First-principles data

rhombohedral BaTiO3 [R3m], Rh on Ti's site, with the pure elements as reservoirs
functional: r2SCAN with HSE06 band edges
remark: not checked against measurements
formation energy with the Fermi level at midgap: 7.63 eV
thermodynamically stable charge state at E$_F$ = E$_{VBM}$ + E$_g$/2: -1 e

paratellurite (TeO$_2$), silver-on-tellurium substitution, μ$_i$ = μ$_i$(pure element) for every species
functional: rev-vdW-DF2 with HSE06 band edges
remark: not checked against measurements
formation energy with the Fermi level at midgap: 2.81 eV
thermodynamically stable charge state at E$_F$ = E$_{VBM}$ + E$_g$/2: -2 e

ordered Mg$_{0.125}$Zn$_{0.875}$Se [F$\bar{4}$3m], yttrium-on-magnesium substitution, chemically ordered alloy, elemental reservoirs (Δμ$_i$ = 0 for all species)
functional: r2SCAN with HSE06 band edges
remark: not checked against measurements
formation energy with the Fermi level at midgap: -0.76 eV
thermodynamically stable charge state at E$_F$ = E$_{VBM}$ + E$_g$/2: 1 e

Aurivillius-phase SrBi$_2$Ta$_2$O$_9$ [Cmc2$_1$], silicon-on-bismuth substitution, μ$_i$ = μ$_i$(pure element) for every species
functional: r2SCAN with HSE06 band edges
remark: not checked against measurements
formation energy with the Fermi level at midgap: -3.48 eV
thermodynamically stable charge state at E$_F$ = E$_{VBM}$ + E$_g$/2: 1 e

cubic SrTiO$_3$, rhenium-on-titanium substitution, μ$_i$ = μ$_i$(pure element) for every species
functional: r2SCAN with HSE06 band edges
remark: not checked against measurements
formation energy with the Fermi level at midgap: 3.33 eV
thermodynamically stable charge state at E$_F$ = E$_{VBM}$ + E$_g$/2: 3 e

Dy2O3 [Ia-3], Er on Dy's site, on the 8a site with 6 O neighbours at a mean 2.28 Å, with the pure elements as reservoirs
functional: rev-vdW-DF2 with HSE06 band edges
remark: the guest's 4f shell is frozen; not checked against measurements
formation energy with the Fermi level at midgap: -0.10 eV
thermodynamically stable charge state at E$_F$ = E$_{VBM}$ + E$_g$/2: 0.00 e

ordered In$_{0.25}$Al$_{0.75}$As [P$\bar{4}$3m], erbium-on-indium substitution, chemically ordered alloy, elemental reservoirs (Δμ$_i$ = 0 for all species)
functional: rev-vdW-DF2 with HSE06 band edges
remark: the guest's 4f shell is frozen; not checked against measurements
formation energy with the Fermi level at midgap: -0.65 eV
thermodynamically stable charge state at E$_F$ = E$_{VBM}$ + E$_g$/2: 0.00 e

galena (PbS), yttrium-on-lead substitution, μ$_i$ = μ$_i$(pure element) for every species
functional: DFT-HSE06
remark: a hybrid suits this metal reservoir poorly; not checked against measurements
formation energy with the Fermi level at midgap: -4.44 eV
thermodynamically stable charge state at E$_F$ = E$_{VBM}$ + E$_g$/2: 1 e
charge-state +1 formation energy (E$_F$ at the VB maximum): -4.84 eV